When LaCoSi3 in I4mm (r2SCAN structure) is calculated with DFT (r2SCAN), the average Fermi velocity is 5.37 ×10⁵ m/s.
When a surface Ru atom (bonded to 3 H and 9 Ru, and to C of the adsorbate; level with the adsorbate-free surface's top heavy atom) beside intact adsorbed 3-hexyne on Ru(0001), with a full layer of H in fcc hollows (coverage 0.99 per nm²) is calculated with r2SCAN+rVV10 (remark: at best metastable, as a reacted form is lower; a bond of the surface opens), the shortest Ru–H bond length is 1.90 Å, the largest bonded Ru–H distance is 2.01 Å, the shortest Ru–Ru bond length is 2.58 Å, the upper end of the Ru–Ru bond-length range is 2.72 Å and the surface–adsorbate Ru–C bond length is 2.52 Å.
When an O atom (bonded to 1 In, 1 Ga and 2 Zn; 3.43 Å from the defect) at interstitial H (charge +1; as a hydroxyl; nearest metals Zn at 2.4 Å, Zn at 2.5 Å, Zn at 2.6 Å, In at 2.7 Å and Zn at 2.9 Å) in a-InGaZnO4 is calculated with HSE06 on r2SCAN geometries (remark: such values missed their lab check; a learned potential made the glass; includes a lasting rearrangement of the glass), the C_Q (e²qQ/h) of ¹⁷O is 3.85 MHz.
We ran PBEsol ΔSCF on r2SCAN geometries on a vacancy on the O sublattice neighboring a Sn substitutional on Si (V_{O}–Sn_{Si}) in quartz (SiO2) in P3_221 (charge 0, atom: Si with 3 O at 1.60 to 1.61 Å and 1 Sn at 2.59 Å, 1.6 Å from the defect) (remark: such values missed their lab check; the frozen core may make Si's shifts 10 to 20% too large) and found that its Si 2p XPS chemical shift relative to the defect-free host is -0.02 eV.
When an In atom (bonded to 6 O at 2.11 to 2.59 Å) in a-In2O3 (defect-free, quenched sample 4) is calculated with DFT (r2SCAN) (remark: such values missed their lab check, which had only other elements; a learned potential made the glass), the ¹¹⁵In quadrupole coupling C_Q (eQV_zz/h) is 220 MHz and the electric field gradient asymmetry parameter is 0.63.
We ran RPBE on a single Mo adatom on Cu(100) with Co in a quarter of its top layer (remark: the same calculation in r2SCAN+rVV10 missed its lab check on metal adatoms; functionals disagree on its spin; the added element's arrangement is assumed) and found that its adsorption energy referenced to the isolated gas-phase atom (negative if bound) is -2.871 eV.
We ran ωB97X-D3(BJ) on the transition structure for the gas-phase conversion of Si(OCH3)3(CH2CH2CH3) and SiH(OSiH3)3 into SiH(OCH3)2(CH2CH2CH3) and Si(OCH3)(OSiH3)3 (singlet path; second reactant: a molecular model of a hydride; surface modeled: silica) and found that its imaginary frequency magnitude is 106 1/cm and its sum of Hirshfeld charges on the atoms of the first reactant is 0.08 e.
We ran r2SCAN+rVV10 on a surface Ir atom (bonded to 9 Ir, and to Zr of the adsorbate; level with the adsorbate-free surface's top heavy atom; one of 2 alike) beside intact adsorbed Zr(NMe2)4 on bare Ir(111) slab (coverage 0.98 per nm²) and found that its shortest Ir–Ir bond length is 2.67 Å, its upper end of the Ir–Ir bond-length range is 2.78 Å and its surface–adsorbate Ir–Zr bond length is 2.87 Å.
When an O atom (bonded to 3 In and 1 Zn; 3.08 Å from the defect) at an O vacancy (charge 0; the missing O was bonded to 1 In and 3 Zn; nearest metals In at 1.5 Å, Zn at 1.7 Å, Zn at 2.4 Å, Zn at 2.4 Å and In at 3.4 Å) in amorphous In-Zn-O with In:Zn = 1:1 is calculated with HSE06 on r2SCAN geometries (remark: such values missed their lab check; a learned potential made the glass), the C_Q (e²qQ/h) of ¹⁷O is -0.82 MHz.
We ran HSE06 on r2SCAN geometries on a Zn atom (bonded to 4 O; to 5 O without the defect; 3.09 Å from the defect) at an O vacancy (charge +2; the missing O was bonded to 1 In, 2 Ga and 1 Zn; nearest metals Ga at 2.1 Å, Ga at 2.2 Å, In at 2.7 Å, Ga at 3.0 Å and Zn at 3.1 Å) in amorphous indium gallium zinc oxide with an atomic ratio of In:Ga:Zn = 2:1:1 (remark: such values missed their lab check; a learned potential made the glass; includes a lasting rearrangement of the glass) and found that its zinc-67 quadrupolar coupling C_Q is 27.4 MHz.
We ran DFT (r2SCAN) on an O atom (neighbours Ga at 1.86 Å (which has 5 O), Ga at 1.89 Å (6 O), In at 2.12 Å (5 O); 3.18 Å from the defect) at an O vacancy (charge +1; the missing O was bonded to 1 In and 2 Ga; nearest metals Ga at 2.0 Å, In at 2.1 Å, Ga at 2.6 Å, Ga at 2.9 Å and In at 3.6 Å) in amorphous In-Ga-O with In:Ga = 2:1 (remark: not checked against measurements; a learned potential made the glass; the structure isn't a minimum in HSE06; it may ionize in a larger cell; this form is never the stable one in HSE06) and found that its ¹⁷O Fermi contact term is -60.4 MHz, its ¹⁷O hyperfine principal value (smallest in magnitude) is -52.3 MHz, its oxygen-17 principal hyperfine parameter A of intermediate magnitude is -52.5 MHz and its principal ¹⁷O HFCC (largest in magnitude) is -76.4 MHz.
When tricarbonyl(trimethylenemethane)ruthenium adsorbed on a full inhibitor layer of benzenethiol (bound by PhSH + NH2* → C6H5S* + NH3; 3.4 per nm²) on amorphous Si3N4 with surface densities of 4.3 NH2 and 4.3 NH per nm² (1.16 nm² cell) is calculated with r2SCAN+rVV10 (remark: not checked against measurements; one patch of a glass that a learned potential made; the slab has a lower form), the adsorption energy of the intact molecule, negative when bound is -0.50 eV.